r2SCAN run on monoclinic Ga6AsSb5 (space group Cm), +1% biaxial strain in the (001) plane finished: a = 18.80 angstrom, unit-cell edge length b = 4.334 angstrom, lattice parameter c = 8.546 angstrom, ρ_calc = 5.406 g/cc, average nearest-neighbour interatomic distance = 2.599 angstrom, d_min(Ga–first shell) = 2.499 angstrom
PBE run on rhombohedral Al2YLaO6 (space group R32), -1.6% uniaxial strain along [0001] finished: a = 5.378 angstrom, lattice parameter c = 12.80 angstrom, ρ_calc = 5.872 g/cc, average nearest-neighbour interatomic distance = 2.000 angstrom, d_min(La–first shell) = 2.416 angstrom, maximum first-shell bond length around lanthanum = 2.416 angstrom
PBE run on CsCl-type AlIr finished: a = 3.016 angstrom, ρ_calc = 13.27 g/cc, average nearest-neighbour interatomic distance = 2.612 angstrom, d_min(Ir–first shell) = 2.612 angstrom, maximum first-shell bond length around iridium = 2.612 angstrom; vs measured: a = 2.987 Å (B2, Ir-rich, nominal 49 at.% Al, powder metallurgy alloy, XRD), density 13.709 g/cm³ (X-ray)
r2SCAN run on orthorhombic ordered Ta0.5Nb0.5TiO4 (space group Pmmm) finished: a = 3.017 angstrom, unit-cell edge length b = 6.616 angstrom, lattice parameter c = 6.743 angstrom, ρ_calc = 6.139 g/cc, average nearest-neighbour interatomic distance = 1.996 angstrom